V2Co12P7 (P-6) by DFT (r2SCAN) -> states at the Fermi level per eV per atom of its element (V 3d) 1.23, states at the Fermi level per eV per atom of its element (Co 3d) 0.15, states at the Fermi level per eV per atom of its element (P 3p) 0.053
orthorhombic PtGeTe (Pmn21, #31) by DFT (r2SCAN) -> states at the Fermi level per eV per atom of its element (Pt 5d) 0.078, states at the Fermi level per eV per atom of its element (Ge 4s) 0.029, states at the Fermi level per eV per atom of its element (Ge 4p) 0.062, states at the Fermi level per eV per atom of its element (Te 5s) 0.015, states at the Fermi level per eV per atom of its element (Te 5p) 0.14
monoclinic La2Pd2Si (C2/c, #15) by DFT (r2SCAN) -> states at the Fermi level per eV per atom of its element (La 5d) 0.44, states at the Fermi level per eV per atom of its element (La 4f) 0.043, states at the Fermi level per eV per atom of its element (Pd 4d) 0.10, states at the Fermi level per eV per atom of its element (Si 3p) 0.18
orthorhombic Y2ScRhAl3Si2 (Amm2, #38) by DFT (r2SCAN) -> states at the Fermi level per eV per atom of its element (Y 4d) 0.43, states at the Fermi level per eV per atom of its element (Sc 3d) 0.54, states at the Fermi level per eV per atom of its element (Rh 4d) 0.28, states at the Fermi level per eV per atom of its element (Al 3p) 0.16, states at the Fermi level per eV per atom of its element (Si 3p) 0.080